Calculated properties

[rev-vdW-DF2] amorphous SiO2 surface model (OH coverage = 4.1 nm⁻²), band of the Si-O stretch of OH bonded to Si (the lower in wavenumber of 2 such; one mode per cell) at the reacting site after the step O-H* + O-Hf(OH)3* → (O)2Hf(OH)2* + H2O (earlier: HfCl4 binds at O-H and loses Cl as HCl, then H2O replaces the grafted group's Cl with OH, releasing HCl (three times)), computational cell 1.5 nm² in area (remark: not checked against measurements; one small patch, and a learned potential made the glass; the product may have lower forms): absolute IR intensity A per cell (E-field perpendicular to the surface) = 28 km/mol